Computed values

| compound | symmetry | case | theory | remark | result |
|---|---|---|---|---|---|
| low quartz (SiO₂) | - | P_{Si}-C_{O} associate, charge +1, C1 symmetry, atom: the defect's C, with 1 P and 1 Si as neighbours | r²SCAN | - | on-site force constant along the stiffest axis (all other atoms fixed) 46.1 eV/Å²; second-largest eigenvalue of the single-atom Hessian (all other atoms frozen) 8.83 eV/Å²; self-force constant along the softest principal axis with the rest of the lattice frozen 4.58 eV/Å² |
| polar orthorhombic HfO₂ | Pca2₁ | N_{O}-F_{O} associate, charge +2, at a 3-fold site of O, C1 symmetry, atom: the defect's N, with 1 O and 3 Hf as neighbours | r²SCAN | - | on-site force constant along the stiffest axis (all other atoms fixed) 25.1 eV/Å²; second-largest eigenvalue of the single-atom Hessian (all other atoms frozen) 13.7 eV/Å²; self-force constant along the softest principal axis with the rest of the lattice frozen 9.64 eV/Å² |
| diamond cubic Si | Fd-3m | N on Si's site next to Se on Si's site, charge 0, C3v symmetry, atom: the defect's N, with 3 Si as neighbours | r²SCAN | a nearby empty level may soften the modes too much | on-site force constant along the stiffest axis (all other atoms fixed) 19.2 eV/Å²; second-largest eigenvalue of the single-atom Hessian (all other atoms frozen) 18.8 eV/Å²; self-force constant along the softest principal axis with the rest of the lattice frozen 6.18 eV/Å² |
| α-Al₂O₃ | R3̄c | Hᵢ-N_{O} associate, charge 0, C1 symmetry, atom: the defect's H, with 1 N as neighbours | r²SCAN | - | on-site force constant along the stiffest axis (all other atoms fixed) 40.0 eV/Å²; second-largest eigenvalue of the single-atom Hessian (all other atoms frozen) 5.64 eV/Å²; self-force constant along the softest principal axis with the rest of the lattice frozen 2.81 eV/Å²; harmonic zero-point energy difference (H minus D) 95 meV |